1. SrCu2Zn4 [I4/mmm]: DFT-r2SCAN heat of formation -0.11 eV atom⁻¹
2. C8H12O3 [P-1, triclinic]: r2SCAN+rVV10 heat of formation -0.29 eV atom⁻¹
3. SnZr2ScC [P4/mmm, tetragonal]: DFT-r2SCAN heat of formation -0.71 eV atom⁻¹
4. Fr2ThI6 [Fm-3m]: r2SCAN+rVV10 heat of formation -1.62 eV atom⁻¹
5. TlMoOI4 [C2]: r2SCAN+U+rVV10 heat of formation -0.69 eV atom⁻¹
6. SrTlO2Br [P21/m, monoclinic]: r2SCAN+rVV10 heat of formation -1.75 eV atom⁻¹
7. AuCsSeS2 [C2/c, monoclinic]: r2SCAN+rVV10 heat of formation -0.57 eV atom⁻¹
8. CdHg2F8 [P-1, triclinic]: r2SCAN+rVV10 heat of formation -1.59 eV atom⁻¹
9. PtK4O4 [C2/m, monoclinic]: DFT-r2SCAN heat of formation -1.28 eV atom⁻¹
10. Zn5Ni6Fe [Cmmm, orthorhombic]: DFT-r2SCAN heat of formation -0.21 eV atom⁻¹
11. Ba2CdUS6 [C2/m]: r2SCAN+rVV10 heat of formation -1.73 eV atom⁻¹
12. AgLiBr2 [P-4m2, tetragonal]: r2SCAN+rVV10 heat of formation -1.04 eV atom⁻¹
13. AgSn5Sb4 [I4/mmm]: r2SCAN+rVV10 heat of formation 0.06 eV atom⁻¹
14. RhZn3Tl2F12 [C2/m, monoclinic]: DFT-r2SCAN heat of formation -2.21 eV atom⁻¹
15. La4P2Br3 [P-3m1]: r2SCAN+rVV10 heat of formation -1.97 eV atom⁻¹
16. Cu3Pt12Fe [P4/mmm, tetragonal]: DFT-r2SCAN heat of formation -0.18 eV atom⁻¹
17. Cr3MoHf2 [R-3m, rhombohedral]: DFT-r2SCAN heat of formation 0.04 eV atom⁻¹
18. C7H6N2O3 [P21/c, monoclinic]: r2SCAN+rVV10 heat of formation -0.08 eV atom⁻¹
19. Sn5BiTe4 [I4/mmm, tetragonal]: r2SCAN+rVV10 heat of formation -0.20 eV atom⁻¹
20. Ag4Ba2GeSb3 [P-4m2, tetragonal]: r2SCAN+rVV10 heat of formation -0.52 eV atom⁻¹
21. Ga4CoCa2Ge2 [I4/mmm, tetragonal]: DFT-r2SCAN heat of formation -0.45 eV atom⁻¹
22. PtLaSr [Pmmn, orthorhombic]: r2SCAN+rVV10 heat of formation -0.79 eV atom⁻¹
23. PdNi3Ti2HfAs4 [Pm, monoclinic]: DFT-r2SCAN heat of formation -0.75 eV atom⁻¹
24. AlCrMg14 [Amm2, orthorhombic]: DFT-r2SCAN heat of formation 0.04 eV atom⁻¹